Task: estimate the HSE06 result for niobium incorporated on the tin sublattice (NbSn) in rutile stannic oxide (net charge +1 e).
Answer: distance between Nb and its 4 nearest O neighbours 1.98 Å, Nb–O bond-stretching force constant (4 nearest O neighbours) 6.0 eV/Å², interatomic distance r between Nb and its 5th–6th closest O atoms 2.00 Å and radial spring constant between niobium and the 5th to 6th closest oxygen atoms 4.4 eV/Å²